Computed values

[r2SCAN+rVV10] Hg3In2Se6 (space group No. 146): ρ_calc = 6.83 g/cm^3, ΔE vs. competing phases = 22 meV atom⁻¹, E_coh = 2.59 eV atom⁻¹
[r2SCAN] Sr2LuRuO6 double perovskite: ρ_calc = 6.79 g/cm^3, ΔE vs. competing phases = -40 meV atom⁻¹, E_coh = 5.85 eV atom⁻¹